| Compound | System | Method | Remark | Bader charge on the reacting Ti atom in the transition state [e] | Bader charge on the reacting Ta atom in the transition state [e] | Bader charge on the reacting N atom in the transition state [e] |
|---|---|---|---|---|---|---|
| pristine TiN(100) | reaction Ta(NMe2)5 → Ta(NMe2)4* + NMe2* (Ta(NMe2)5 = pentakis(dimethylamido)tantalum), in-plane cell area 1.16 nm² | r2SCAN+rVV10 | crowded by its periodic images | 1.92 | 2.51 | -1.18 |